DFT results

- one adsorbed Ti atom on the bare (100) surface of MgO: transition-state theory on HSE06//r2SCAN+rVV10 with r2SCAN+rVV10's prefactor (remark: the same calculation in r2SCAN+rVV10 missed its lab check on barriers) Γ_hop per path in the easiest direction at 25 °C 7.5 s⁻¹, Γ_hop per path in the easiest direction at 100 °C 1200 s⁻¹, Γ_hop per path in the easiest direction at 250 °C 370000 s⁻¹, Γ_hop per path in the easiest direction at 400 °C 9e+06 s⁻¹
- a single Au adatom on monolayer h-BN under 1.5% of biaxial tension: transition-state theory on r2SCAN+rVV10 (remark: this method missed its lab check on barriers; only a scale, as the barrier is under 3 kT) Γ_hop per path in the easiest direction at 250 °C 1.4e+11 s⁻¹, Γ_hop per path in the easiest direction at 400 °C 2.2e+11 s⁻¹
- single Ni adatom on Si(100)-(2×1), with one OH and one H on each dimer, and every OH on the same side of the row: transition-state theory on PBEsol with r2SCAN+rVV10's prefactor (remark: the same calculation in r2SCAN+rVV10 missed its lab check on barriers; it lies within the top layers, so is no ordinary adatom; the saddle lies beneath the surface) Γ_hop per path in the easiest direction at 25 °C 0.082 s⁻¹, Γ_hop per path in the easiest direction at 100 °C 47 s⁻¹, Γ_hop per path in the easiest direction at 250 °C 65000 s⁻¹, Γ_hop per path in the easiest direction at 400 °C 3.6e+06 s⁻¹
- single iron atom on the (100) face of gold: transition-state theory on RPBE with r2SCAN+rVV10's prefactor (remark: the same calculation in r2SCAN+rVV10 missed its lab check on barriers) Γ_hop per path in the easiest direction at 25 °C 0.00010 s⁻¹, Γ_hop per path in the easiest direction at 100 °C 0.24 s⁻¹, Γ_hop per path in the easiest direction at 250 °C 1600 s⁻¹, Γ_hop per path in the easiest direction at 400 °C 220000 s⁻¹
- single bismuth atom on the (110) face of rhodium: transition-state theory on r2SCAN+rVV10 with PBEsol's prefactor (remark: this method missed its lab check on barriers; the slab's magnetism may be an artefact) Γ_hop per path in the easiest direction at 25 °C 5100 s⁻¹, Γ_hop per path in the easiest direction at 100 °C 240000 s⁻¹, Γ_hop per path in the easiest direction at 250 °C 2e+07 s⁻¹, Γ_hop per path in the easiest direction at 400 °C 2.3e+08 s⁻¹
- a single Hf adatom on Mg(0001): transition-state theory on PBEsol with r2SCAN+rVV10's prefactor (remark: the same calculation in r2SCAN+rVV10 missed its lab check on barriers; a lower site may have been missed; the adatom is partly embedded, or the surface buckles under it; only a scale, as the barrier is under 3 kT) Γ_hop per path in the easiest direction at 250 °C 6.9e+10 s⁻¹, Γ_hop per path in the easiest direction at 400 °C 1.3e+11 s⁻¹
- single manganese atom on the (110) face of vanadium: transition-state theory on r2SCAN+rVV10 with PBEsol's prefactor (remark: this method missed its lab check on barriers; functionals disagree on its spin; the slab's magnetism may be an artefact) Γ_hop per path in the easiest direction at 25 °C 5.3e+09 s⁻¹, Γ_hop per path in the easiest direction at 100 °C 1.8e+10 s⁻¹, Γ_hop per path in the easiest direction at 250 °C 7.3e+10 s⁻¹
- single Zn atom adsorbed on monolayer 1T-PtSe₂: transition-state theory on r2SCAN+rVV10 (remark: this method missed its lab check on barriers) Γ_hop per path in the easiest direction at 25 °C 7.5e+10 s⁻¹, Γ_hop per path in the easiest direction at 100 °C 1.8e+11 s⁻¹